Compound & Case & Method & Remark & Result \\
\hline
diamond cubic silicon & Au_Si-Te_Si pair, total spin moment of 1 μB in the 0 charge state and 0 μB in the -1 charge state & DD-r2SCAN & such values missed their lab check & E(q = 0, Req of q = -1) − E(q = 0, Req of q = 0) 0.14 eV; electron–phonon coupling strength (Huang–Rhys factor) in charge state 0, from the geometry of charge state -1 9.3; accepting-mode phonon energy ħΩ for charge state 0, along the 0/-1 configuration coordinate 16 meV; E(q = -1, Req of q = 0) − E(q = -1, Req of q = -1) 0.13 eV; electron–phonon coupling strength (Huang–Rhys factor) in charge state -1, from the geometry of charge state 0 8.9; accepting-mode phonon energy ħΩ for charge state -1, along the 0/-1 configuration coordinate 15 meV \\
bare W(110) surface & Cl atom (bonded to 3 W of the surface) of the adsorbed product of the step HfCl4 → HfCl3* + Cl*, areal coverage of 0.88 per square nanometer & r2SCAN ΔSCF on r2SCAN+rVV10 geometries & its lab check passed, but had no case like this; the product may have lower forms & binding energy of the Cl 2p3/2 photoemission line (zero at the Fermi level, calibrated using one measured line) 199.61 eV \\
non-crystalline In-Zn oxide of metal composition In:Zn = 1:1 & O atom (bonded to 1 In and 3 Zn; to 1 In and 2 Zn without the defect; 3.71 Å from the defect) at interstitial H (charge -1; as H on metal; nearest metals Zn at 1.6 Å, In at 1.9 Å, Zn at 2.4 Å, Zn at 2.7 Å and In at 2.8 Å) & HSE06 on r2SCAN geometries & such values missed their lab check; a learned potential made the glass; usually not the lowest form at this charge & ¹⁷O NMR quadrupolar coupling parameter C_Q 3.39 MHz \\
hydroxylated rutile SnO2(110), with 4.7 terminal OH and 4.7 bridging OH per nm², after replacing 0.8 OH per nm² by Cl & reaction OH(surface) + HCl(g) → Cl(surface) + H2O(g), 1.29 nm² surface cell & RPBE//r2SCAN+rVV10 & not checked against measurements; sensitive to the slab's thickness & coverage-averaged reaction energy, 0 → this coverage -0.30 eV \\
reaction Ti(N(CH3)2)2* + H* → Ti(N(CH3)2)* + HN(CH3)2* on Al-terminated Al3Ti(110) & - & rev-vdW-DF2 & this method puts whole depositions too far uphill; the program warned about an electronic state & reaction energy at infinite separation of the adsorbed species 0.74 eV \\
Ti + Ni system (two neutral atoms in free space) & putative electronic ground state & scalar-relativistic r2SCAN & - & energy difference ΔE between the second-lowest and lowest electronic configurations found at a separation of 1.5 Å 0.18 eV; energy difference ΔE between the second-lowest and lowest electronic configurations found at a separation of 1.6 Å 0.23 eV \\
3.12 cat.% Al + 3.12 cat.% Sc co-doped tetragonal HfO2 (P42/nmc) with compensating O vacancies on 1.56% of O sites & unstressed, disorder represented by a single Hf30AlScO63 quasirandom cell & GGA-PBEsol & not checked against measurements; the tetragonal cell is distorted, and is tetragonal only on average & short lattice constant of the pseudocubic cell 5.050 angstrom; intermediate edge length of the pseudocubic cell 5.074 angstrom; maximum pseudocubic lattice parameter 5.162 angstrom \\
zincblende gallium(III) arsenide & Sn_Ga-V_Ga pair, charge -2, atom: Sn with 4 As at 2.59 to 2.63 Å, part of the defect & r2SCAN ΔSCF & such values missed their lab check, which had only other elements; one k-point can split like atoms by about 0.3 eV & Sn 3d XPS chemical shift vs. Sn on the Ga site (q = +1) -0.85 eV; Sn 3d BE shift due to initial-state effects, relative to the Sn-on-Ga defect at q = +1 -0.83 eV; final-state contribution to the Sn 3d core-level shift relative to Sn on the Ga site in charge state +1 -0.02 eV \\
low-density amorphous InGaZnO4 (5.53 g/cm³) & In atom (bonded to 5 O at 2.05 to 2.22 Å) (the higher in coupling of 2 such), pristine structure from quench run 1 & r2SCAN with semicore states & such values missed their lab check, which had only other elements; a learned potential made the glass & ¹¹⁵In quadrupolar coupling constant C_Q 161 MHz \\
gaseous RhCl2I & - & ωB97M-V//ωB97X-D3(BJ) & - & E(singlet) − E(triplet) 0.0 kJ mol⁻¹ \\
MoCl2⁻ + Cl dissociation channel of electron attachment to an isolated MoCl3 molecule & - & PBE0-D3(BJ)//ωB97X-D3(BJ) & not checked against measurements & reaction threshold energy from thermochemistry at 0 K 1.57 eV \\
wurtzite GaN with 4.17% Sr and 4.17% Sn on the cation sublattice & unstressed, disorder represented by a single Ga44Sr2Sn2N48 quasirandom cell & r²SCAN & not checked against measurements & lattice parameter a 3.229 angstrom; cell parameter c 5.243 angstrom \\
the reaction SiH2Cl* → SiH2* + Cl* on Mo(111) & - & RPBE//rev-vdW-DF2 & no saddle was found on the path & Ea along the proposed path (from the adsorbed reactant) 0.00 eV \\
pristine (100) surface of TiN & reaction RuCp2 → C10H9Ru* + H* (by C-H scission, on the surface's metal atoms; RuCp2 = bis(cyclopentadienyl)ruthenium) at a full inhibitor layer of trimethoxy(propyl)silane (bound by Si(nPr)(OMe)3 → SiC5H13O2* + CH3O*; 1.7 per nm²), less one molecule per cell,, supercell area 1.78 nm², p_gas = 10 Pa & transition-state theory on rev-vdW-DF2//r2SCAN+rVV10 & not checked against measurements; from a constrained structure, not a true saddle; with estimated vibrations & Arrhenius activation energy at 250 °C, relative to the adsorbed state 0.56 eV; log10(k/s⁻¹) from the adsorbed state at 250 °C 7.4; log10 of the reactive sticking probability at 250 °C -3.4 \\
germanium (space group Fd-3m) substitutionally doped with phosphorus to 2.0×10²⁰ atoms/cm³ (0.463 atomic percent) & periodic arrangement of neutral dopant atoms, undoped bulk r2SCAN cell dimensions, without spin-orbit coupling, E_CBM evaluated at L & LAK on r2SCAN geometries & not checked against measurements & no. of mobile electrons per dopant atom 1 \\
gaseous CoMe⁻ & quartet, anion of: methylcobalt & r2SCAN-D4//ωB97X-D3(BJ) & the doublet is spin-contaminated, so the true gap may differ much; a ground state's spin is unsure & ΔE_elec (doublet − quartet) 0.30 eV \\